Calculated properties

compound	case	theory	remark	result
formation of [Hf(C3H2O4)(OH)2(H2O)4] from [Hf(OH)4(H2O)2] and C3H4O4 in aqueous solution	ligand, in any protonation state: malonate	ωB97M-V/SMD//B3LYP-D4 with 12 explicit outer waters	not checked against measurements, and ωB97M-V/SMD's mean absolute error on binding constants is 1.8 log units	log10(Keq) at T = 25 °C 9.8; ΔG°_rxn(25 °C) -55.9 kJ mol⁻¹
reaction [Hf(OH)4(H2O)2] + C3H7NO2 ⇌ [Hf(C3H6NO2)(OH)3(H2O)] + 2 H2O in aqueous solution	ligand, in any protonation state: L-alaninate	PBE0-D3(BJ)/SMD//B3LYP-D4 with 12 explicit outer waters	not checked against measurements, and ωB97M-V/SMD's mean absolute error on binding constants is 1.8 log units	log10(Keq) at T = 25 °C 2.8
aqueous equilibrium [WO4]²⁻ + Cl⁻ + H2O + H⁺ ⇌ [WO2Cl(OH)3]²⁻	-	DLPNO-CCSD(T)/CBS//B3LYP-D4 plus ωB97M-V/SMD solvation with no outer waters and a literature proton hydration energy	not checked against measurements, and ωB97M-V/SMD's mean absolute error on binding constants is 8.1 log units	log10(Keq) at T = 25 °C 4.1
reaction of [HfF5(OH)]²⁻ with HF in water to give [HfF6]²⁻ and H2O	-	PBE0-D3(BJ)/SMD//B3LYP-D4 with no outer waters	not checked against measurements, and ωB97M-V/SMD's mean absolute error on binding constants is 8.1 log units	log10(Keq) at T = 25 °C 11.5
addition of H⁺ and Cl⁻ to neutral [PtCl3(OH)(H2O)2] in water to form [PtCl4(H2O)2] with elimination of H2O	-	ωB97M-V/C-PCM//B3LYP-D4 with no outer waters and a literature proton hydration energy	not checked against measurements, and ωB97M-V/SMD's mean absolute error on binding constants is 8.1 log units	log10(Keq) at T = 25 °C 5.0
the aqueous equilibrium [TeO(OH)5]⁻ + H3PO4 ⇌ [Te(HPO4)(OH)5]⁻ + H2O	ligand, in any protonation state: phosphate	LC-ωPBE-D3(BJ)/SMD//B3LYP-D4 with no outer waters	not checked against measurements, and ωB97M-V/SMD's mean absolute error on binding constants is 8.1 log units	log10(Keq) at T = 25 °C 9.1
the aqueous equilibrium [MoO(O2)2(OH)]⁻ + H2O2 ⇌ [MoO(HO2)(O2)2(H2O)]⁻	ligand, in any protonation state: peroxide	ωB97M-V/C-PCM//B3LYP-D4 with no outer waters	not checked against measurements, and ωB97M-V/SMD's mean absolute error on binding constants is 8.1 log units	log10(Keq) at T = 25 °C -0.2
the aqueous equilibrium [Hf(C2H3O2)(OH)3(H2O)3] + C2H4O2 ⇌ [Hf(C2H3O2)2(OH)2(H2O)2] + 2 H2O	ligand, in any protonation state: acetate	ωB97M-V/SMD//B3LYP-D4 with 12 explicit outer waters	not checked against measurements, and ωB97M-V/SMD's mean absolute error on binding constants is 1.8 log units	log10(Keq) at T = 25 °C 3.5; ΔG°_rxn(25 °C) -20.2 kJ mol⁻¹
complexation reaction [Zr(C2H4NO2)(OH)3(H2O)] + C2H5NO2 ⇌ [Zr(C2H4NO2)2(OH)2(H2O)] + H2O in aqueous medium	ligand, in any protonation state: glycinate	LC-ωPBE-D3(BJ)/SMD//B3LYP-D4 with no outer waters	not checked against measurements, and ωB97M-V/SMD's mean absolute error on binding constants is 8.1 log units	log10(Keq) at T = 25 °C 3.2
the aqueous equilibrium [ReO2F2(OH)(H2O)] + HF ⇌ [ReO2F3(H2O)] + H2O	-	DLPNO-CCSD(T)/CBS//B3LYP-D4 plus ωB97M-V/SMD solvation with no outer waters	not checked against measurements, and ωB97M-V/SMD's mean absolute error on binding constants is 8.1 log units	log10(Keq) at T = 25 °C 0.1
reaction of [Ge(OH)6]²⁻ with H2O2 in water to give [Ge(HO2)(OH)5]²⁻ and H2O	ligand, in any protonation state: peroxide	PBE0-D3(BJ)/SMD//B3LYP-D4 with 12 explicit outer waters	not checked against measurements, and ωB97M-V/SMD's mean absolute error on binding constants is 1.8 log units	log10(Keq) at T = 25 °C 3.5
equilibrium in water between reactants [Si(H2SiO4)(OH)3]⁻ + H4SiO4 and products [Si(H2SiO4)(H3SiO4)(OH)2]⁻ + H2O	ligand, in any protonation state: silicate	LC-ωPBE-D3(BJ)/SMD//B3LYP-D4 with no outer waters	not checked against measurements, and ωB97M-V/SMD's mean absolute error on binding constants is 8.1 log units	log10(Keq) at T = 25 °C 5.0
the aqueous equilibrium [SiO(OH)3]⁻ + C4H6O5 ⇌ [Si(C4H4O5)(OH)3]⁻ + H2O	ligand, in any protonation state: L-malate	PBE0-D3(BJ)/SMD//B3LYP-D4 with no outer waters	not checked against measurements, and ωB97M-V/SMD's mean absolute error on binding constants is 8.1 log units	log10(Keq) at T = 25 °C 10.0
addition of H⁺ and Br⁻ to neutral [Ti(OH)4(H2O)2] in water to form [TiBr(OH)3(H2O)2] with elimination of H2O	-	ωB97M-V/SMD//B3LYP-D4 with no outer waters and a literature proton hydration energy	not checked against measurements, and ωB97M-V/SMD's mean absolute error on binding constants is 8.1 log units	log10(Keq) at T = 25 °C 5.7; ΔG°_rxn(25 °C) -32.3 kJ mol⁻¹
aqueous-phase complexation reaction Hf(OH)4(H2O)2 + CH3O3S⁻ + H⁺ ⇌ Hf(CH3O3S)(OH)3(H2O)2 + H2O	ligand, in any protonation state: methanesulfonate	DLPNO-CCSD(T)/CBS//B3LYP-D4 plus ωB97M-V/SMD solvation with no outer waters and a literature proton hydration energy	not checked against measurements, and ωB97M-V/SMD's mean absolute error on binding constants is 8.1 log units	log10(Keq) at T = 25 °C 7.1
reaction [TaO(OH)3(H2O)2] + C2H2O4 ⇌ [Ta(C2O4)(OH)3(H2O)] + 2 H2O in aqueous solution	ligand, in any protonation state: oxalate	DLPNO-CCSD(T)/CBS//B3LYP-D4 plus ωB97M-V/SMD solvation with no outer waters	not checked against measurements, and ωB97M-V/SMD's mean absolute error on binding constants is 8.1 log units	log10(Keq) at T = 25 °C 10.3
complexation reaction [MoOF3(HF)(H2O)] + HF ⇌ [MoF5(H2O)] + H2O in aqueous medium	-	LC-ωPBE-D3(BJ)/SMD//B3LYP-D4 with no outer waters	not checked against measurements, and ωB97M-V/SMD's mean absolute error on binding constants is 8.1 log units	log10(Keq) at T = 25 °C -4.8
the aqueous equilibrium [SnCl(OH)3(H2O)2] + Cl⁻ + H⁺ ⇌ [SnCl2(OH)2(H2O)2] + H2O	-	r2SCAN-D4/SMD//B3LYP-D4 with no outer waters and a literature proton hydration energy	not checked against measurements, and ωB97M-V/SMD's mean absolute error on binding constants is 8.1 log units	log10(Keq) at T = 25 °C 9.0
equilibrium in water between reactants [VO2(OH)2]⁻ + HF and products [VO2F(OH)]⁻ + H2O	-	ωB97M-V/SMD//B3LYP-D4 with 12 explicit outer waters plus a DLPNO-CCSD(T) correction found without them	not checked against measurements, and ωB97M-V/SMD's mean absolute error on binding constants is 1.8 log units; a large T1 diagnostic	log10(Keq) at T = 25 °C 3.8
the aqueous equilibrium [TiF3(OH)(H2O)2] + HF ⇌ [TiF4(H2O)2] + H2O	-	ωB97M-V/SMD//B3LYP-D4 with 12 explicit outer waters plus a DLPNO-CCSD(T) correction found without them	not checked against measurements, and ωB97M-V/SMD's mean absolute error on binding constants is 1.8 log units	log10(Keq) at T = 25 °C 5.0
complexation reaction [Ta(C2O4)(OH)3(H2O)] + C2H2O4 ⇌ [TaO(C2HO4)(C2O4)(H2O)2] + H2O in aqueous medium	ligand, in any protonation state: oxalate	r2SCAN-D4/SMD//B3LYP-D4 with no outer waters	not checked against measurements, and ωB97M-V/SMD's mean absolute error on binding constants is 8.1 log units	log10(Keq) at T = 25 °C -3.6
the aqueous equilibrium [MoO4]²⁻ + C6H5NO2 ⇌ [MoO3(C6H4NO2)(OH)]²⁻	ligand, in any protonation state: picolinate	LC-ωPBE-D3(BJ)/SMD//B3LYP-D4 with no outer waters	not checked against measurements, and ωB97M-V/SMD's mean absolute error on binding constants is 8.1 log units	log10(Keq) at T = 25 °C -2.4
the aqueous equilibrium [SiO2(OH)2]²⁻ + C2H4O2 ⇌ [SiO2(C2H3O2)(OH)]²⁻ + H2O	ligand, in any protonation state: acetate	ωB97M-V/SMD//B3LYP-D4 with 12 explicit outer waters plus a DLPNO-CCSD(T) correction found without them	not checked against measurements, and ωB97M-V/SMD's mean absolute error on binding constants is 1.8 log units	log10(Keq) at T = 25 °C -0.2
the aqueous equilibrium [MoO3(OH)]⁻ + C2H4O3 ⇌ [MoO2(C2H2O3)(OH)(H2O)]⁻	ligand, in any protonation state: glycolate	r2SCAN-D4/SMD//B3LYP-D4 with 12 explicit outer waters	not checked against measurements, and ωB97M-V/SMD's mean absolute error on binding constants is 1.8 log units	log10(Keq) at T = 25 °C 5.1
the aqueous equilibrium [WO2Cl(OH)(H2O)2] + Cl⁻ + H⁺ ⇌ [WO2Cl2(H2O)2] + H2O	-	PBE0-D3(BJ)/SMD//B3LYP-D4 with 12 explicit outer waters	not checked against measurements, and ωB97M-V/SMD's mean absolute error on binding constants is 1.8 log units	log10(Keq) at T = 25 °C -8.2
the aqueous equilibrium [CrO2(O2)(OH)]⁻ + H2O2 ⇌ [CrO(O2)2(OH)]⁻ + H2O	ligand, in any protonation state: peroxide	PBE0-D3(BJ)/SMD//B3LYP-D4 with 12 explicit outer waters	not checked against measurements, and ωB97M-V/SMD's mean absolute error on binding constants is 1.8 log units	log10(Keq) at T = 25 °C 5.6
reaction of [MoO3(O2)]²⁻ with H2O2 in water to give [MoO2(O2)2]²⁻ and H2O	ligand, in any protonation state: peroxide	ωB97M-V/SMD//B3LYP-D4 with 12 explicit outer waters plus a DLPNO-CCSD(T) correction found without them	not checked against measurements, and ωB97M-V/SMD's mean absolute error on binding constants is 1.8 log units	log10(Keq) at T = 25 °C 6.3
[TiO(H2O)5]²⁺(aq) + H3PO4(aq) ⇌ [TiO(H3PO4)(H2O)4]²⁺(aq) + H2O	ligand, in any protonation state: phosphate	r2SCAN-D4/SMD//B3LYP-D4 with 12 explicit outer waters	not checked against measurements, and ωB97M-V/SMD's mean absolute error on binding constants is 1.8 log units	log10(Keq) at T = 25 °C -1.4
reaction of [TiOF2(OH)2]²⁻ with HF in water to give [TiOF3(OH)]²⁻ and H2O	-	ωB97M-V/C-PCM//B3LYP-D4 with no outer waters	not checked against measurements, and ωB97M-V/SMD's mean absolute error on binding constants is 8.1 log units	log10(Keq) at T = 25 °C 13.1
complexation reaction [MoO2(OH)2(H2O)] + C4H6O6 ⇌ [MoO2(C4H5O6)(OH)(H2O)] + H2O in aqueous medium	ligand, in any protonation state: L-tartrate	ωB97M-V/C-PCM//B3LYP-D4 with no outer waters	not checked against measurements, and ωB97M-V/SMD's mean absolute error on binding constants is 8.1 log units	log10(Keq) at T = 25 °C 2.3
the aqueous equilibrium [Ge(C6H4O2)(OH)2(H2O)] + C6H6O2 ⇌ [Ge(C6H4O2)2(H2O)2] + H2O	ligand, in any protonation state: catecholate	PBE0-D3(BJ)/SMD//B3LYP-D4 with no outer waters	not checked against measurements, and ωB97M-V/SMD's mean absolute error on binding constants is 8.1 log units	log10(Keq) at T = 25 °C -1.8
complexation reaction [TiF2(OH)2(H2O)2] + HF ⇌ [TiF3(OH)(H2O)2] + H2O in aqueous medium	-	ωB97M-V/C-PCM//B3LYP-D4 with no outer waters	not checked against measurements, and ωB97M-V/SMD's mean absolute error on binding constants is 8.1 log units	log10(Keq) at T = 25 °C 8.1